First-principles data

ordered Ga₀.₁₂₅Al₀.₈₇₅ [No. 166]
functional: PET-MAD-S 1.6 (machine-learned potential)
formation energy: 0.0 eV per atom

Ti₂IrNiSi₂ [No. 31]
functional: GGA-PBEsol
formation energy: -1.0 eV per atom

TaN [No. 194]
functional: GGA-PBEsol
formation energy: -1.1 eV per atom
experimental value: TaN (phase not stated): formation enthalpy = -58.2 kcal/mol (298 K)

IrCuAl₂ [No. 186]
functional: GGA-PBE
remark: doubtful: it includes the strain energy of another functional's geometry
formation energy: -0.5 eV per atom

PbTiTe₃ [No. 160]
functional: PET-OMat-S (machine-learned potential)
remark: doubtful: it includes the strain energy of another functional's geometry
formation energy: -0.5 eV per atom

ordered In₀.₂₅Ga₀.₇₅As₀.₅Sb₀.₅ [No. 156]
functional: PET-MAD-S 1.6 (machine-learned potential)
formation energy: -0.3 eV per atom

InGaAs2 [R3m]
functional: PET-OMAD-S (machine-learned potential)
formation energy: -0.2 eV per atom

HfTi2N3 [P2/m]
functional: GGA-PBEsol
remark: doubtful: it includes the strain energy of another functional's geometry
formation energy: -1.9 eV per atom

TiSnS2Se2 [Pm]
functional: BLYP
remark: doubtful: it includes the strain energy of another functional's geometry
formation energy: -0.7 eV per atom

ordered AgAsS₁.₅Te₁.₅ [No. 8]
functional: PET-OMat-S (machine-learned potential)
formation energy: 0.0 eV per atom

ordered Sc₀.₅Al₀.₅N [No. 123]
functional: GGA-PBE
formation energy: -1.4 eV per atom

GeZrO4 [Cmmm]
functional: GGA-PBEsol
formation energy: -2.5 eV per atom

ordered Sn₀.₅Ge₀.₅O₂ [No. 65]
functional: GGA-PBEsol
formation energy: -1.7 eV per atom

PbGeSe₂ [No. 11]
functional: LDA
formation energy: -0.3 eV per atom

TiGeO₄ [No. 14]
functional: LDA
remark: doubtful: it includes the strain energy of another functional's geometry
formation energy: -2.7 eV per atom

AlGa2BP4 [P-42m]
functional: SCAN
formation energy: -0.4 eV per atom

Al5In3Ga2As10 [Pm]
functional: PET-OMAD-S+D3(BJ) (machine-learned potential)
formation energy: -0.3 eV per atom

Nb3C2N [P6322]
functional: GGA-PBE
formation energy: -0.7 eV per atom

ScAl₂BiO₆ [No. 146]
functional: MACE-MPA-0 (machine-learned potential)
formation energy: -2.8 eV per atom

ScRuP [No. 189]
functional: LDA
formation energy: -1.3 eV per atom

ordered Ta₀.₅Nb₀.₅As₀.₂₅P₀.₇₅ [No. 5]
functional: GGA-PBE
formation energy: -0.9 eV per atom

ZrTiSi2 [P21/m]
functional: r²SCAN
remark: doubtful: it includes the strain energy of another functional's geometry
formation energy: -0.9 eV per atom

Zn2TiO4 [P4322]
functional: MACE-MPA-0 (machine-learned potential)
formation energy: -2.3 eV per atom
experimental value: formation enthalpy = -1649.8 kJ/mol (tetragonal, 298 K)

Na3HF2 [C2/m]
functional: PW91
remark: doubtful: it includes the strain energy of another functional's geometry
formation energy: -1.9 eV per atom

MnFe₂Pt₄Ni₅ [No. 99]
functional: PET-OMat-S (machine-learned potential)
formation energy: -0.2 eV per atom

BeTa₃Ga [No. 65]
functional: GGA-PBE
remark: doubtful: it includes the strain energy of another functional's geometry
formation energy: -0.2 eV per atom

Cs₃K₃ZnSe₄ [No. 186]
functional: GGA-PBE
formation energy: -1.1 eV per atom

ordered W₀.₅Mo₀.₅Se₁.₅Te₀.₅ [No. 31]
functional: PET-OMAD-S+D3(BJ) (machine-learned potential)
formation energy: -0.5 eV per atom

ordered BiSbS₁.₅Te₁.₅ [No. 8], atomically thin sheet, thickness 1 layer
functional: PET-OMat-S+D3(BJ) (machine-learned potential)
formation energy: -0.2 eV per atom

Ga₆PN₅ [No. 157]
functional: PET-OMat-S (machine-learned potential)
formation energy: -0.4 eV per atom

monoclinic GaAlO₃ [No. 12]
functional: GGA-PBEsol
formation energy: -2.5 eV per atom

NbGeCSi [No. 156]
functional: GGA-PBE
formation energy: 0.2 eV per atom